First-principles data

formula & space group & system & functional & result & experiment \\
\hline
H$_3$AsO$_4$ & P1 & spin-unpolarized & r²SCAN+rVV10 & crystallographic density D$_x$ 3.41 g/cm³; cohesive energy of the solid 3.82 eV atom⁻¹ & - \\
Hf2RuAu2 & I4/mmm & - & r²SCAN & G 61 GPa; Young's modulus 165 GPa & - \\
TaNb2Bi3 & Cmme & - & GGA-PBE & average volume per atom 25 Å^3/atom & - \\
K$_2$NaScAs$_2$ & Ibam & - & HSEsol & average volume per atom 29 Å^3/atom & - \\
Sr$_2$MnGeO$_6$ & Fm$\bar{3}$m & - & r²SCAN+U & net magnetic moment μ 0.0 μ_B/atom & - \\
diamminenickel(II) chloride & Cm & - & r²SCAN+rVV10 & net magnetic moment μ 0.0 μ_B/atom & - \\
MnNi6AlH2 & Fm-3m & - & r²SCAN & ΔE$_f$ -0.3 eV atom⁻¹ & - \\
calcium iodide & P$\bar{3}$m1 & - & r²SCAN+rVV10 & crystallographic density D$_x$ 4.05 g/cm³; cohesive energy of the solid 3.56 eV atom⁻¹ & density = 3.96 g/cm³ (hexagonal), cohesive energy = 227.5 kcal/mol (298 K) \\
MnPb$_8$O & P4/nmm & - & r²SCAN & ΔE$_f$ -0.3 eV atom⁻¹ & - \\
AgF6GaTl2 & I4/m, #87 & - & r²SCAN & average volume per atom 16 Å^3/atom & - \\
LiBaBi & P$\bar{6}$2m & - & HSE & calculated band gap 1.0 eV & - \\
TiAsSe & Immm & - & r²SCAN+rVV10 & ΔE$_f$ -1.0 eV atom⁻¹ & - \\